Calculated properties

Compound, Space group, System, Functional, Average DOS within approximately ±0.2 eV of the Fermi level [states/eV per atom]
GaAu, P2_1/m, lattice fixed to that of AuAl, HISS, 0.216
Bi2Ga2Au5Co, P3m1, -, WC, 0.476